{"formula": "AuCu5", "sg": "P-62m, no. 189", "case": "neutral Vac_{Cu} center (next to 2 Au and 10 Cu), 36-atom cell", "xc": "r2SCAN+D3(BJ)", "DOS within ~0.4 eV of EF [states/eV per atom]": 0.284}
{"formula": "Hf2AlN", "sg": "R-3m, no. 166", "xc": "GGA-PBEsol", "DOS within ~0.4 eV of EF [states/eV per atom]": 0.346}
{"formula": "TaCo2Ga", "sg": "Fm-3m", "xc": "SCAN", "DOS within ~0.4 eV of EF [states/eV per atom]": 0.236, "near-EF spin polarization [%]": 78.79, "maximum site-projected spin moment [μB]": 1.162}
{"formula": "LaSnSe", "sg": "P4/nmm, no. 129", "case": "neutral Sn_{La} center, 24-atom cell", "xc": "r2SCAN meta-GGA", "DOS within ~0.4 eV of EF [states/eV per atom]": 0.424}
{"formula": "Ru9Zn7Sb8", "sg": "Fm-3m", "case": "Mg substituting for Zn (8-fold site), 1 in 7", "xc": "GGA-PBEsol", "DOS within ~0.4 eV of EF [states/eV per atom]": 0.732}
{"formula": "Sn5Ge7", "sg": "P2, no. 3", "xc": "vdW-DF-C09", "DOS within ~0.4 eV of EF [states/eV per atom]": 0.079}
{"formula": "Ti6PdSb", "sg": "Pm-3, no. 200", "case": "Mg_{Ti} center, 8.33% Mg", "xc": "HSE06 hybrid DFT", "DOS within ~0.4 eV of EF [states/eV per atom]": 0.706}
{"formula": "Na2AgPbCl6", "sg": "R3, no. 146", "case": "F_{Cl} center (site 2 of 2), 1 in 24", "xc": "r2SCAN+SOC", "remark": "doubtful: the cells may differ in a second way, such as a distortion that only some of them made, so their differences needn't come from the stated change", "DOS within ~0.4 eV of EF [states/eV per atom]": 0.252}
{"formula": "RuIr2NiAl4", "sg": "P4mm, no. 99", "case": "neutral Vac_{Ir} center (8-fold site), 32-atom cell", "xc": "HSE06 hybrid DFT", "DOS within ~0.4 eV of EF [states/eV per atom]": 0.186}
{"formula": "ordered Zr0.8Ti0.2C", "sg": "R-3m, no. 166", "case": "neutral N_{i} center, 30-atom cell", "xc": "OFR2", "DOS within ~0.4 eV of EF [states/eV per atom]": 0.180}
{"formula": "ordered Mg0.125Cd0.625Hg0.25Te", "sg": "Pm, no. 6", "case": "neutral Vac_{Te} center (site 5 of 8), 32-atom cell", "xc": "r2SCAN meta-GGA", "DOS within ~0.4 eV of EF [states/eV per atom]": 0.120}
{"formula": "TaMnCo2", "sg": "Fm-3m, no. 225", "case": "neutral Vac_{Co} center, 32-atom cell", "xc": "GGA-PBEsol", "DOS within ~0.4 eV of EF [states/eV per atom]": 0.781, "near-EF spin polarization [%]": 18.14, "net spin magnetic moment per cell [μB]": 42.85, "maximum site-projected spin moment [μB]": 3.283}
{"formula": "Zr4SnC2Sb", "sg": "P-6m2", "case": "neutral Zr vacancy (site 1 of 2), 32-atom cell", "xc": "GGA-PBEsol", "DOS within ~0.4 eV of EF [states/eV per atom]": 0.387}
{"formula": "ordered HfSe1.5Te0.5", "sg": "P3m1, no. 156", "xc": "optB88-vdW", "DOS within ~0.4 eV of EF [states/eV per atom]": 0.181}
{"formula": "ordered W0.5Mo0.5", "sg": "P4/nmm, no. 129", "case": "neutral H_{i} center, 32-atom cell", "xc": "r2SCAN+SOC", "DOS within ~0.4 eV of EF [states/eV per atom]": 0.529}
{"formula": "niobium metal (Nb)", "sg": "P63/mmc, no. 194", "xc": "MS1", "DOS within ~0.4 eV of EF [states/eV per atom]": 0.839}
{"formula": "ordered Sr0.5Ca0.5IrSi", "sg": "P4mm, no. 99", "xc": "HISS", "DOS within ~0.4 eV of EF [states/eV per atom]": 0.378}
{"formula": "NaTi5Se8", "sg": "C2/m, no. 12", "case": "neutral Vac_{Ti} center (site 3 of 3), 28-atom cell", "xc": "r2SCAN-L", "DOS within ~0.4 eV of EF [states/eV per atom]": 0.627}
{"formula": "gamma-titanium aluminide", "case": "Pb_{Al} center, 1 in 16", "xc": "HSE06 hybrid DFT", "DOS within ~0.4 eV of EF [states/eV per atom]": 0.551}
{"formula": "Ge4C", "sg": "P-1, no. 2", "case": "Ga_{Ge} center (site 1 of 4), 1 in 24", "xc": "r2SCAN+SOC", "DOS within ~0.4 eV of EF [states/eV per atom]": 0.095}
{"formula": "Ti3Co2Zn", "sg": "P4/mmm, no. 123", "xc": "GGA-PBEsol", "DOS within ~0.4 eV of EF [states/eV per atom]": 1.072}
{"formula": "Ca2ZrPt3Ge4", "sg": "P-4m2, no. 115", "case": "As_{Ge} center (site 2 of 3), 25% As", "xc": "r2SCAN meta-GGA", "DOS within ~0.4 eV of EF [states/eV per atom]": 0.396}
{"formula": "Sr2Rh2Ga3", "sg": "C2/m, no. 12", "case": "Cu_{Rh} center, 1 in 8", "xc": "GGA-PBEsol", "DOS within ~0.4 eV of EF [states/eV per atom]": 0.459}
{"formula": "NbMo6", "sg": "R-3, no. 148", "case": "neutral Mo_{Nb} center, 35-atom cell", "xc": "HSE06 hybrid DFT", "DOS within ~0.4 eV of EF [states/eV per atom]": 0.436}